First-principles data

When Hf2AuC (R3m, rhombohedral) is calculated with PET-OMAD-S (machine-learned potential), the compression modulus is 154 GPa.